Simulation summary

With LDA on r2SCAN+rVV10 geometries, we obtain for a shorted capacitor of polar (Pca21) Hf0.5Zr0.5O2 (001) between W(110) electrodes (8 cation planes thick, ordered alloy, bcc W strained to fit the film, single domain, polarization counted from cubic fluorite, with Sn in place of all the outermost cations at its top interface) (remark: not checked against measurements; an interface reacted; such voltages were far off in lab checks, mostly with the wrong sign) a built-in voltage (top electron barrier minus bottom, at zero displacement field) of 0.45 V.